RPBE + harmonic transition-state theory on rescaled r2SCAN geometries and vibrations predicts that interstitial H diffusion in wolfram [Pm-3n] (no tunneling) (remark: the same calculation in r2SCAN missed its lab check on activation energies) has a log₁₀ D (D in m²/s) at 100 °C of -10.3, a log₁₀ D (D in m²/s) at 400 °C of -8.7, a log₁₀ D (D in m²/s) at 800 °C of -7.9, an apparent activation energy of the diffusion coefficient at 400 °C of 0.28 eV and a log₁₀[D₀/(m² s⁻¹)] at 400 °C of -6.6.
RPBE//rev-vdW-DF2 gives the (110) surface of ZrSi2 [Cmcm] (outer planes as cut: Si/Si/Si/Si at depths of 0.0/0.7/1.1/1.8 Å, axes: 3.7 × 14.8 × 3.7 Å) (remark: not checked against measurements) an E_surf (at mid-range chemical potentials) of 1.55 J/m².
r2SCAN+rVV10 predicts that one Rh atom on a substrate-free 1H-WS2 single layer with an isolated S vacancy in the upper atomic plane of S (where it lands from below) has an electrons lost by Rh according to Bader charge analysis of 0.27 e, a site-projected moment of Rh (Hirshfeld scheme) of 0.75 μB, a total magnetic moment of 1 μB, a shortest Rh-S distance of 2.24 Å and a shortest Rh-W distance of 2.71 Å.
ωB97M-V/SMD//B3LYP-D4 gives the aqueous cleavage of the Si-P bond of SiH2(OH)-PH2 (a cluster model of phosphorus-doped silicon) by OH⁻ (3 further explicit waters, etchant at 1 mol/L, associative path) (remark: this method missed its lab check) a Gibbs energy ΔG of the post-reactive complex relative to the reactants at infinite separation (25 °C) of -78.4 kJ mol⁻¹.
HSE06 gives Al_Ga-F complex near the a-Al2O3/a-InGaZnO4 interface (0.4 Å into the amorphous InGaZnO4 from interface 1) (remark: one site in one model) a net spin magnetic moment in charge state 0 of 1 μB and a largest local magnetic moment by Hirshfeld analysis, on O, charge state 0 of 0.50 μB.
LAK predicts that BaAuSn3 [I4mm] (r2SCAN structure) has a G/A (ballistic) across (001) of 0.119 ×10¹⁵ S/m², a G/A (ballistic) across (100) of 0.348 ×10¹⁵ S/m², a G/A (ballistic) across (110) of 0.340 ×10¹⁵ S/m², a G/A (ballistic) across (101) of 0.321 ×10¹⁵ S/m² and a G/A (ballistic) across (111) of 0.328 ×10¹⁵ S/m².
r2SCAN+rVV10//rev-vdW-DF2 predicts that the elementary step CCHCH2CC* + * → CCH2CHC* + C* on Ir(111) (remark: the same calculation in rev-vdW-DF2 missed its lab check) has a transition-state energy relative to the adsorbed reactant of 1.31 eV.
HISS predicts that molecular N2 at an interstitial site in a-InGaZnO4 generated with a cooling rate of 270 K/ps (at a site beside a void where it rests at charge 0 as an N2 molecule, with N bonded to no metal, and N bonded to no metal, Fermi level at the conduction band minimum, against N2 gas) (remark: a learned potential made the glass; not checked against measurements; without dispersion; one site in one model) has a defect formation energy, q = 0 of 1.06 eV.
r2SCAN with HSE06 band edges gives Se on O's site in α-quartz SiO2 [P3221] (remark: such peaks were too low in GaN) a luminescence band maximum for radiative capture of an electron by the defect with charge +1 of 4.62 eV.
transition-state theory on rev-vdW-DF2//r2SCAN+rVV10 (no better than guessing on published processes) predicts that the initial uptake of pentakis(dimethylamido)tantalum after the inhibitor acetic acid (100 Pa; a layer with a one-molecule gap in each cell wherever it stays, which leaves SiOCH with none) on clean W(110) vs. methylated amorphous SiO2 as a proxy for SiOCH, with Si-CH3 and OH densities of 2.8 and 1.4 nm⁻² (precursor at 10 Pa) (remark: this method missed its lab check on sticking probabilities; first steps on ideal surfaces, not a film's selectivity; one patch of a glass that a learned potential made; the slab may have a lower form; this approach missed its lab check on selectivity; uptake on W(110) is rough) has an orders of magnitude by which uptake on W(110) is faster than on SiOCH at 150 °C of -86.8, an orders of magnitude by which uptake on W(110) is faster than on SiOCH at 250 °C of -72.2 and an orders of magnitude by which uptake on W(110) is faster than on SiOCH at 350 °C of -62.0.
harmonic transition-state theory on r2SCAN+rVV10//rev-vdW-DF2 gives the reaction RhF2* → RhF* + F* on Rh(111) (remark: the same calculation in rev-vdW-DF2 missed its lab check on barriers; no saddle, as the path falls straight to the products; the slab's lower magnetic state isn't used) a log10 of the forward rate constant in s⁻¹ at 200 °C of 7.4, a log10 of the forward rate constant in s⁻¹ at 300 °C of 8.5, a log10 of the forward rate constant in s⁻¹ at 400 °C of 9.3 and a log10 of the reverse rate constant in s⁻¹ at 300 °C, per site at unit coverages of 10.4.
ωB97M-V without VV10//ωB97X-D3(BJ) gives gaseous PH2(OSiMe3) (name: (trimethylsiloxy)phosphine) a total dipole moment of 1.77 D.
rev-vdW-DF2 gives the reaction Ru(cymene)(chd)* → Ru(cymene)* + chd* on Ru(0001) precovered with 5.0 H per nm² (1.59 nm² cell, chd: 1,3-cyclohexadiene, cymene: p-cymene) (remark: this method missed its lab check on clean surfaces' barriers; the search may have missed a lower arrangement of the layer; the path may rise further; any barrier to entering the layer is left out; only an estimate, as no saddle converged) an apparent activation barrier, referenced to the gas-phase reactant of -0.56 eV.
r2SCAN+rVV10 gives HexSH adsorbed on β-Si3N4(0001) with 6.0 F and 6.0 NH per nm² (coverage 0.67 per nm², intact) a smallest H-acceptor separation among surface-donated N-H···S hydrogen bonds of 2.61 Å.
HISS gives an H at an O vacancy site in amorphous In Zn oxide with In and Zn in the atomic ratio 1:2 (Fermi level at the conduction band minimum, against ½O2 and ½H2) (remark: a learned potential made the glass; not checked against measurements) a σ(E_f) over sites, q = +1 of 0.30 eV.
PBE0-D3(BJ)//ωB97X-D3(BJ) predicts that the gas-phase oxidative addition Ni(CO)3 + H2 → NiH2(CO)3 (remark: the same calculation in ωB97M-V missed its lab check on activation energies) has a TS enthalpy at 298 K relative to separated reactants (singlet pathway, step 2 of 2) of 141.7 kJ mol⁻¹.